1. La4PS3 in I4/mmm: DFT-LDA density of states within about 0.4 eV of the Fermi level 0.421 states/eV per atom
2. SrMgSe₂ in R3̄m, No. 166: PBEsol+D3 lowest optical phonon at the zone centre (negative if imaginary) 122.0 cm⁻¹
3. SnGe in P63mc, (10-10) surface, 15.0 Å film, hydrogen-capped: HSE06 hybrid DFT electron affinity 3.90 eV
4. BaAgBi in P6̄m2, No. 187, (112̄0) slab, t_film = 12.2 Å: r2SCAN meta-GGA work function 3.31 eV
5. NbSn₄S₈Se₂ in P3̄m1, No. 164, Sb substituting for Sn (next to 3 S and 3 Se), on 1 of 16 sublattice sites: r2SCAN+D3(BJ) density of states within about 0.4 eV of the Fermi level 0.212 states/eV per atom
6. L12 TiIr₃ in Pm3̄m, No. 221: HSE06 hybrid DFT density of states within about 0.4 eV of the Fermi level 0.489 states/eV per atom
7. In2AlAs3 in Pm: HSE03 theoretical widest gap near the Fermi level 0.901 eV, theoretical gap between filled and empty levels 0.901 eV
8. InSb2O4Br in P4/mmm, neutral O vacancy, 32-atom cell: HSE06 hybrid DFT (remark: doubtful) theoretical widest gap near the Fermi level 1.008 eV
9. IrCo₂Ga in F4̄3m, No. 216, (110) slab, t_film = 8.2 Å: HSE06 hybrid DFT density of states within about 0.2 eV of the Fermi level 0.282 states/eV per atom, spin polarisation near the Fermi level 0.22 %, largest spin moment on one atom 2.357 μB
10. PtNi3Ge4 in Pm, Cu substituting for Ni (site 2 of 3), 16.7% Cu: HSE06 hybrid DFT density of states within about 0.4 eV of the Fermi level 0.243 states/eV per atom
11. K₂MnCl₄Br₂ in I4/mmm, No. 139, In substituting for Mn, on 1 of 4 sublattice sites: r2SCAN meta-GGA (remark: doubtful: the moment doesn't fit the electron count, so bands are partly filled on this k-mesh) net spin moment of the cell 9.328 μB, largest spin moment on one atom 3.061 μB
12. MgSc₂CSn in P2/m, No. 10, Cd substituting for Mg, on 1 of 6 sublattice sites: DFT-LDA density of states within about 0.4 eV of the Fermi level 0.240 states/eV per atom
13. Mg₃Y₄Bi in R3̄m, No. 166, (101̄0) slab, t_film = 7.7 Å: r2SCAN meta-GGA work function 3.24 eV
14. 2H-silicon carbide in P6₃mc, No. 186, Au substituting for Si, 4.17% Au-doped: MS-B86bl net spin moment of the cell 3 μB, largest spin moment on one atom 0.563 μB
15. ordered Cd₀.₅Zn₀.₅O in P2, No. 3, Y substituting for Zn (site 2 of 2), on 1 of 6 sublattice sites: revTPSS (remark: doubtful: it includes the strain energy of another functional's geometry) substitution energy -4.44 eV
16. TaWReS₆ in Cm, No. 8: vdW-DF2 hole mass (harmonic mean over directions) 0.868 m_e